Computed values

r2SCAN+D4 predicts that Y2C electride in R-3m has a particle elongation (Gibbs–Wulff construction) of 1, an ECS flatness of 1.31, a ⟨γ⟩_Wulff of 1.07 J/m2 and a formation energy of a 5-nanometer particle of -0.215 eV atom⁻¹.
DFT-HSE06 predicts that Cu$_{2}$HgGeS$_{4}$ in Pc, No. 7 has a heat of formation of -0.40 eV atom⁻¹.
DFT-r2SCAN predicts that AgRhS2 in R3m has a theoretical band gap of 0.81 eV.
DFT-r2SCAN predicts that Pd$_{3}$Se$_{2}$(10-14) surface in R32, No. 155 has an electron work function of 5.20 eV.
DFT-r2SCAN predicts that Cr$_{2}$Rh$_{3}$ in I4/mmm, No. 139 has a modulus of elasticity in shear of 118 GPa and a modulus of elasticity of 296 GPa.
r2SCAN, against HSE06's band edges gives a substitutional vanadium impurity at the zinc site in Zn$_{3}$WN$_{4}$ in Pmn2$_{1}$, No. 31 a defect donor level below the conduction band edge of 1.28 eV, an acceptor CTL w.r.t. VBM of 3.44 eV and a depth ΔE of the deepest defect level from the closer of E$_{c}$ and E$_{v}$ of 1.43 eV.
DFT-r2SCAN predicts that Ca$_{16}$Al$_{23}$SbO$_{52}$ in I-4, No. 82 has a net magnetization of 0.00 μB/atom.
DD-RSH-CAM with spin-orbit coupling predicts that ScIn3O6 in Ia-3 has a theoretical band gap of 4.60 eV.
r2SCAN+rVV10 predicts that Ni$_{2}$AsTe$_{2}$ in P6$_{3}$/mmc, No. 194 has a net magnetization of 0.00 μB/atom.
DFT-r2SCAN predicts that Sc$_{3}$Hf$_{2}$N$_{4}$ in C2/m, No. 12 has a heat of formation of -1.87 eV atom⁻¹.
DFT-r2SCAN gives Ti$_{7}$TaC$_{8}$ in Fm-3m, No. 225 a modulus of elasticity in shear of 208 GPa and a modulus of elasticity of 498 GPa.
DFT-PBEsol gives Ce$_{4}$AsS$_{3}$ in I4/mmm, No. 139 a bulk elastic modulus of 87 GPa.
HSE06+D3 predicts that Ba$_{2}$W$_{2}$N$_{5}$ in P2$_{1}$/c, No. 14 has a theoretical band gap of 0.00 eV.
DFT-r2SCAN predicts that ordered ScSe$_{0.25}$S$_{0.75}$ in Cmmm, No. 65 has a heat of formation of -2.04 eV atom⁻¹.
DFT-r2SCAN gives Zn$_{3}$Sb$_{2}$O$_{8}$ in C2/c, No. 15 a modulus of elasticity in shear of 51 GPa and a modulus of elasticity of 135 GPa.
DFT-HSE06 predicts that ordered Mg$_{0.25}$Hg$_{0.25}$Zn$_{0.5}$S in I-4, No. 82 has a heat of formation of -0.93 eV atom⁻¹.